Q: What does ωB97M-V/SMD//B3LYP-D4 give for the aqueous cleavage of the Sn-O bond of SnF3-OSn(OH)3 (a cluster model of SnO2) by HF with H3O⁺ (3 further explicit waters, etchant at 1 mol/L, its parts already together, a path on which the metal first binds the new group) (remark: this method missed its lab check; a structure keeps a stray imaginary mode; includes the metal's uptake of water; the metal may hold too few waters; forms with a further bridge, which can be much lower, were left out)?
A: The electronic energy of the product complex relative to the separated reactants is -272.9 kJ/mol.